DFT results

crystal & case & theory & remark & rise of the HCl (at 26.8 fs) [Å] & rise of the HCl (at 53.8 fs) [Å] & rise of the HCl (at 83.8 fs) [Å] & rise of the HCl (at 115.3 fs) [Å] & rise of the HCl (at 149.8 fs) [Å] & rise of the HCl (at 187.3 fs) [Å] \\
\hline
rearranged form of amorphous SiO2 with free OH, then modified (added HCl: 2.8 per nm²) & recoil ejection of HCl from the surface, kick along the outward normal to the group HCl as a whole, which has no covalent bonds to the surface and whose Cl lies 1.35 Å below the highest atom, 1.45 nm² cell at 0 K, one trajectory after a recoil of 0.7143 eV & r2SCAN molecular dynamics & a learned potential made the glass & 0.51 & 1.01 & 1.52 & 2.02 & 2.51 & 3 \\